First-principles data

When BiBrCdS$_2$ in C2/m (at 300 K) is calculated with DFT (r2SCAN), the κ$_L$ ∥ a (within one 100 nm grain) is 0.63 W m⁻¹ K⁻¹, the lattice thermal conductivity along the b axis within a single 100 nm grain is 1.3 W m⁻¹ K⁻¹ and the phonon thermal conductivity in the c direction inside one 100 nm grain is 0.53 W m⁻¹ K⁻¹.

We ran DFT (r2SCAN) on B$_2$In$_2$MgO$_6$ in P-1 (at 600 K) and found that its median mean free path of heat-carrying phonons is 7.5 nm, its median group speed of heat-conducting phonon modes is 2.4 km/s and its median phonon scattering time for heat-carrying modes is 2.9 ps.

When strontium indate (SrIn$_2$O$_4$) in Pnma (at 300 K) is calculated with DFT (r2SCAN), the 50% thermal conductivity accumulation frequency is 72 cm⁻¹ and the 90% thermal conductivity accumulation frequency is 165 cm⁻¹.

When Ag$_5$O$_4$PTe in P4/nmm is calculated with HSE06+SOC, the thermoelectric power of the undoped crystal at 900 K with density-of-states scattering is -703 uV/K.

We ran r2SCAN+U on ClFeMoO$_4$ in P4/nmm and found that its distance to the convex hull is 0.0 meV per atom and its mass density is 3.51 g/cm3.

We ran DFT (r2SCAN) on LiLaS2 in P21/c and found that its per-axis rms displacement of Li atoms from equilibrium at 298 K is 0.151 Å, its per-axis rms displacement of La atoms from equilibrium at 298 K is 0.086 Å and its per-axis rms displacement of S atoms from equilibrium at 298 K is 0.095 Å.

When CaHfO3 in R-3 is calculated with DFT (r2SCAN), the Fröhlich coupling constant α for electrons is 1.95, the E$_b$ (electron polaron) is 151 meV, the electron polaron mass is 0.80 m_e and the average ħω_LO is 76 meV.

We ran DFT (r2SCAN) on ruthenium phosphide (RuP$_3$) in P-1 and found that its mean phonon frequency ⟨ω⟩ for Ru atoms is 226 cm⁻¹ and its mean phonon frequency ⟨ω⟩ for P atoms is 358 cm⁻¹.

We ran DFT (r2SCAN) on Sr$_2$Pd$_2$In intermetallic in C2/c and found that its distance between the nearest palladium and indium atoms is 2.75 Å and its distance between the nearest strontium and palladium atoms is 3.22 Å.

When LaZn$_5$ intermetallic in P6/mmm is calculated with DFT (r2SCAN), the most intense Raman peak is 136 cm⁻¹.

We ran DFT (r2SCAN) on BaZrV2O8 in P-3m1 and found that its distance between the nearest vanadium and oxygen atoms is 1.64 Å, its distance between the nearest zirconium and oxygen atoms is 2.08 Å and its distance between the nearest barium and oxygen atoms is 2.84 Å.

We ran DFT (r2SCAN) on double perovskite ErBa2SbO6 and found that its highest polar longitudinal optical phonon frequency is 711 cm⁻¹.